Calculations on the C_N–Hf_Al pair in w-aluminium nitride (charge -1, spin 1/2, about Cs symmetry, nucleus: Al with 4 N at 1.90 to 1.94 Å, 2.95 Å from the atom with the most spin, mean of 2 alike) with DD-PBE0 on HSE06 geometries yield a quadrupole coupling eQVzz/h of ²⁷Al of -1.77 MHz and a net spin on the atom (in its Voronoi cell) of 0.150 electrons.

With DD-PBE0 on r²SCAN geometries, we obtain for an extra Co atom in amorphous phosphosilicate with eight Si per P (averaged over the lowest-energy site in each cell) (remark: not checked against measurements; the glass is a bond-switching model) a transition level above valence band (+2/+1) of 5.32 eV, a transition level above valence band (+1/0) of 5.85 eV and a transition level above valence band (0/-1) of 7.87 eV.

Calculations on SiCl4 adsorbed on Si-terminated CoSi2(111) precovered with 2.7 Me-amd per nm² (1.49 nm² cell, Me-amd: N,N'-dimethylacetamidinate) with rev-vdW-DF2 (remark: the layer has a lower arrangement that the search missed) yield a longest Cl-Si bond length within the adsorbate of 2.06 Å.

Calculations on aluminum-assisted abstraction RhCl(PF3)2* + Al* → Rh(PF3)2* + AlCl* on Rh(111) precovered with 11.4 Al per nm² (1.57 nm² surface supercell) with harmonic transition-state theory on optB88-vdW//rev-vdW-DF2 (remark: the same calculation in rev-vdW-DF2 missed its lab check on clean surfaces' barriers; the surface itself rearranges; the layer rearranges into a lower form than its reference; an adsorbed state may be short-lived; it may split as it lands; the layer has a lower arrangement that the search missed; the layer rearranges into a higher form than its reference, and a lower one may exist; the search may have missed a lower arrangement of the layer; no saddle, as the path falls straight to the products; may be too fast, as any rise to the separated fragments isn't counted) yield a log10 of the forward rate constant in s⁻¹ (200 °C, per site at unit coverages) of 10.5, a log10 of the forward rate constant in s⁻¹ (300 °C, per site at unit coverages) of 10.9 and a log10 of the forward rate constant in s⁻¹ (400 °C, per site at unit coverages) of 11.1.

Calculations on the gas-phase dissociative electron attachment e⁻ + SeMe(OtBu) → SeMe + OtBu⁻ with B2GP-PLYP-D3(BJ)//ωB97X-D3(BJ) (remark: not checked against measurements) yield a thermochemical threshold energy at 0 K of 0.49 eV.

Calculations on an In atom (bonded to 5 O; 3.82 Å from the defect) at an O vacancy holding one H (charge +1; as H on metal; the missing O was bonded to 3 In and 1 Ga; nearest metals Ga at 1.9 Å, In at 2.1 Å, In at 2.3 Å, In at 2.7 Å and In at 3.6 Å) in a-InGaO (In:Ga = 1:2) with LAK on r²SCAN geometries (remark: such values missed their lab check, which had only other elements; a learned potential made the glass) yield a quadrupole coupling C_Q of ¹¹⁵In of -64 MHz.

With HSE06 on r²SCAN geometries, we obtain for an In atom (bonded to 6 O; 3.68 Å from the defect) at interstitial H (charge -1; as H on metal; nearest metals Ga at 1.5 Å, Ga at 2.6 Å, Ga at 2.8 Å, Ga at 3.4 Å and Zn at 3.4 Å) in amorphous multicomponent oxide with In, Ga and Zn cations in a mole ratio of 1:2:1 (remark: such values missed their lab check, which had only other elements; a learned potential made the glass; usually not the lowest form at this charge; includes a lasting rearrangement of the glass) a quadrupole coupling C_Q of ¹¹⁵In of 202 MHz.

Calculations on the Na_Zn–V_O pair in zincite (zinc monoxide) (charge 0, spin 1/2, about Cs symmetry, nucleus: Zn with 3 O at 1.93 Å, 3.36 Å from the atom with the most spin) with PBEsol on HSE06 geometries (remark: this charge is never the stable one) yield a quadrupole coupling eQVzz/h of ⁶⁷Zn of 47.8 MHz and a net spin on the atom (in its Voronoi cell) of 0.127 electrons.